We ran RPBE on the ordered Sc0.5Al0.5N (001) surface (I41/amd, #141) (8.4 Å thick film) (remark: doubtful: it includes the strain energy of another functional's geometry) and found that its specific surface energy is 1.06 J/m2. When a nanosheet of TiSSe (P-3m1, #164) (1 layer thick) is calculated with PBE+D3(BJ), the formation energy from the elements is -1.03 eV per atom. We ran GGA-PBE on the (10-10) surface of hcp Co (P63/mmc) (6.5 Å film) and found that its total magnetic moment per atom is 1.71 μB per atom. When ordered Cd0.25Zn0.75Te (Pm, #6) is calculated with GGA-PBEsol, the mean atomic volume is 29.4 Å3/atom. When a neutral Cd-on-Ga antisite in spinel CdGa2O4 (Fd-3m) (28-atom cell) is calculated with GGA-PBE, the total spin moment ms of the cell is 0.999 Bohr magnetons and the maximum site-projected spin moment is 0.123 Bohr magnetons. We ran SevenNet-0 (machine-learned potential) on the point defect N_O (next to 3 Cd and 1 Sn) in inverse spinel Cd2SnO4 (Imma, #74) (1 of 16 replaced) and found that its substitution energy is 4.43 eV. When the point defect Nb_V in HfVTe4 (P2/m, #10) (1 of 4 replaced) is calculated with PET-OMat-S (machine-learned potential) (remark: doubtful: it includes the strain energy of another functional's geometry), the substitution energy is -0.37 eV. We ran rev-vdW-DF2 on the CaYAgGe (100) surface (C2/m, #12) (16.6 Å thick film) (remark: doubtful: it includes the strain energy of another functional's geometry) and found that its specific surface energy is 0.79 J/m2. When MgCo6Si5Ge (P-6m2, #187) is calculated with RPBE, the density of electronic states g(E) within roughly 0.4 eV on either side of the Fermi level is 0.478 states/eV per atom. In experiments on Mg0.5Cd0.5 (Pmma), a = 5 Å (oP4, on the paper's own axes). We ran GGA-PBE on ordered Mg0.5Cd0.5 (Pmma, #51) (remark: doubtful: the k-mesh, or the interpolation on it, may be too coarse) and found that its lattice parameter a is 5.011 Å, its b is 3.286 Å and its lattice constant c is 5.238 Å. We ran GGA-PBE on ordered PbSnSTe0.75Se0.25 (R3m, #160) and found that its formation energy from the elements is -0.47 eV per atom. When the neutral point defect V_Si in ZrSiS (P4/nmm, #129) (24-atom supercell, referenced to the pure elements) is calculated with r²SCAN, the defect formation enthalpy ΔHf is 1.94 eV.